First-principles data

wurtzite GaN (space group P63mc), Ti on Ga's site, charge +1; HSE06 (remark: from a small supercell, whose images affect the defect strongly); Ti-N bond length (4 nearest N atoms): 1.92 Å; Ti–N stretching force constant for the 4 nearest N neighbors: 12.1 eV/Å²
AlN, Ti_{Al} defect, neutral, 1 unpaired electron; PBEsol; dNN(Ti–N): 1.93 Å; distance from Ti to each of its 2nd to 3rd closest N neighbors: 1.99 Å; d(Ti–N) for the 4th nearest N atom: 2.06 Å